wurtzite MnS, under 0.5 GPa by HSE06 (remark: not the ground state; doubtful) → theoretical Eg 1.86 eV
BaTa2Se2S4 (Cm), at 0.5 GPa by MS-B86bl → reciprocal of the direction-averaged inverse hole effective mass 0.514 m0
CsMg4PAs2 (P4/mmm, tetragonal) by PBEsol → Debye temperature ΘD from the average sound velocity 278.8 K
Zn2Hg2SSe3 (R3m) by r2SCAN → theoretical direct gap Eg,dir 0.196 eV